* MnHfBr6 in P-31c: r2SCAN+U+rVV10 high-frequency edge of the phonon DOS 239 cm⁻¹, mean phonon frequency 117 cm⁻¹, equivalent Debye temperature for the first phonon frequency moment 224 K, maximum phonon gap 23 cm⁻¹, zero-point energy 21.8 meV/atom, specific heat cv at 298 K 0.271 J/(g K)
* stannite Cu₂ZnGeTe₄, holes: HSE06 + spin-orbit coupling Seebeck coefficient S at T = 900 K and doping concentration 1e+18 cm⁻³ -35 μV/K, Seebeck coefficient S at T = 900 K and doping concentration 1e+19 cm⁻³ 73 μV/K, Seebeck coefficient S at T = 900 K and doping concentration 1e+20 cm⁻³ 189 μV/K, Seebeck coefficient S at T = 900 K and doping concentration 1e+21 cm⁻³ 80 μV/K
* BaYMgNbO₆ in #1: r²SCAN largest squared electromechanical coupling factor for thickness-shear vibration 3.1 %, largest effective e31 of a substrate-clamped film 0.86 C m⁻², highest figure of merit for piezoelectric energy harvesting 3.4 GPa
* lithium monosilicide in #88: HSE06 + spin-orbit coupling undoped conductivity σ divided by scattering time τ at 300 K 0.019 ×10¹⁸ per Ω m s, undoped conductivity σ divided by scattering time τ at 600 K 0.56 ×10¹⁸ per Ω m s, undoped conductivity σ divided by scattering time τ at 900 K 2.5 ×10¹⁸ per Ω m s
* MgGaN in #129, electrons: r2SCAN + spin-orbit coupling (remark: The undoped crystal's own electrons and holes change the coefficient by 10 μV/K or more up to 10²¹ per cm³ at 300 K, up to 10²¹ at 600 K and up to 10²¹ at 900 K, and the second set's often at heavier doping and lower temperature too. Those values hang on the overlap, and on giving electrons and holes the same relaxation time. r2SCAN can close a real gap) Seebeck coefficient S at T = 900 K and doping concentration 1e+18 cm⁻³ -6 μV/K, Seebeck coefficient S at T = 900 K and doping concentration 1e+19 cm⁻³ -6 μV/K, Seebeck coefficient S at T = 900 K and doping concentration 1e+20 cm⁻³ -6 μV/K, Seebeck coefficient S at T = 900 K and doping concentration 1e+21 cm⁻³ -6 μV/K
* c-boron arsenide, holes: r2SCAN + spin-orbit coupling maximum S²σ/τ at 300 K 8.7 ×10¹⁰ W/(m K² s), maximum S²σ/τ at 600 K 31 ×10¹⁰ W/(m K² s), maximum S²σ/τ at 900 K 60 ×10¹⁰ W/(m K² s)
* CaSc₂Se₄ in #10: HSE06 + spin-orbit coupling intrinsic charge-carrier density (ni, 900 K) 8.9e+15 cm⁻³
* Sr₃CdIrO₆ in #167: r²SCAN rms vibrational amplitude of strontium along a single axis at T = 298 K 0.078 Å, rms vibrational amplitude of cadmium along a single axis at T = 298 K 0.082 Å, rms vibrational amplitude of iridium along a single axis at T = 298 K 0.057 Å, rms vibrational amplitude of oxygen along a single axis at T = 298 K 0.085 Å
* Y2Cu(SO4)2(TeO3)2 in P-1: r2SCAN and HSE06 clamped-ion dielectric permittivity ε(∞) 3.29, ionic permittivity 5.98, n 1.82, linear birefringence 0.115, R (below Eg) 0.084, optical polarizability 29.0 Å³ per formula unit
* alpha-zinc molybdate, holes: HSE06 + spin-orbit coupling (remark: The holes are so heavy that they may hop rather than move in bands, which the calculation assumes) Seebeck coefficient S at T = 900 K and doping concentration 1e+18 cm⁻³ 827 μV/K, Seebeck coefficient S at T = 900 K and doping concentration 1e+19 cm⁻³ 628 μV/K, Seebeck coefficient S at T = 900 K and doping concentration 1e+20 cm⁻³ 430 μV/K, Seebeck coefficient S at T = 900 K and doping concentration 1e+21 cm⁻³ 233 μV/K
* Pb2(CO3)F2 in Pbcn: r²SCAN r.m.s. amplitude of vibration of lead parallel to the a axis at 298 K 0.112 Å, b-axis RMS displacement of Pb at 298 K 0.109 Å, 298 K rms displacement ⟨u_c²⟩^(1/2) of lead atoms 0.114 Å, r.m.s. amplitude of vibration of carbon parallel to the a axis at 298 K 0.121 Å, b-axis RMS displacement of C at 298 K 0.102 Å, 298 K rms displacement ⟨u_c²⟩^(1/2) of carbon atoms 0.114 Å
* Sc2VO4(AsO4) in I-4m2: r²SCAN (remark: without LO-TO splitting) highest phonon wavenumber at q = 0 (without LO–TO splitting) 937 cm⁻¹